Computed values

- cubic lead zirconium oxide [No. 221]: GGA-PBEsol (remark: doubtful) hole effective mass (harmonic mean over directions) 1.561 m₀